Simulation summary

- TiSi (space group #62), antisite mixing between the sublattices, chemical long-range order 0.50 (1 ordered, 0 random), spin-polarized from a ferromagnetic start: PBEsol (remark: the lattice partly rebuilt itself on relaxing; a cell changed shape, which a film might not allow; relaxed without spin) typical nearest-neighbour Si–Si separation 2.44 Å, typical nearest-neighbor distance from Si to Ti 2.52 Å, typical nearest-neighbour Ti–Ti separation 2.79 Å
- Al3Sc (space group #221), random substitution of aluminum by silicon, c = 5.8/100 per lattice site, or 8% relative to Al sites only: PBEsol typical nearest-neighbour Si–Si separation 3.35 Å, typical nearest-neighbor distance from Si to Sc 2.79 Å, typical nearest-neighbor distance from Si to Al 2.84 Å, typical nearest-neighbour Sc–Sc separation 3.97 Å, typical nearest-neighbor distance from Sc to Al 2.85 Å, typical nearest-neighbour Al–Al separation 2.85 Å